Calculated properties

At the r2SCAN-L level, L12 FePd3 in Pm-3m (at 7.5 GPa) shows a density of states N(E) averaged over approximately EF ± 0.2 eV of 0.772 states/eV per atom, a spin polarization near the Fermi level of -54.62 % and a largest single-site spin moment (m_max) of 3.291 Bohr magnetons. Experimentally, FePd3 (ordered, Pm-3m) at ambient pressure has an ordered moment of 3.1 μB (for Fe).
According to PBEsol, monoclinic Sr2Ca3Ni2 in C2/m, no. 12 (remark: without LO-TO splitting) has a top zone-centre optical mode of 194 cm⁻¹.
At the LDA level, trigonal Pd2In3 in P-3m1, no. 164 (+1.2% (0001) biaxial strain) shows a calculated VBM–CBM gap of 0.00 eV.
According to PBEsol+DMFT, orthorhombic WTi2IrO8 in Cmm2, no. 35 (under an applied pressure of 5 GPa) has a largest persistent d-electron local moment in the paramagnet of 0.037 Bohr magnetons, a max. instantaneous d moment of 1.185 Bohr magnetons and a quasiparticle mass enhancement factor m*/mb of 1.020.
According to HSE06+D3, triclinic C4H5F3O3 in P-1, no. 2 (under an applied pressure of 1.5 GPa) has a calculated smallest direct gap of 6.902 eV.
At the PBEsol level, cubic KVCl6 in F-43m, no. 216 (under uniaxial strain of -2% in the [111] direction) shows an average volume per atom of 27.3 Å³/atom.
At the RPA@r2SCAN level, orthorhombic IrPtNiSi3 in Pmm2, no. 25 (remark: doubtful: it includes the strain energy of another functional's geometry) shows an E_form of -0.28 eV per atom.
At the LDA level, B1 YAs shows a density of states N(E) averaged over approximately EF ± 0.2 eV of 0.118 states/eV per atom.